At the r2SCAN+rVV10//rev-vdW-DF2 level, CHC(C)O* on Ir(100) (remark: the same calculation in rev-vdW-DF2 missed its lab check) shows a formation energy (against CH4(g), H2O(g) and H2(g)) of 3.90 eV.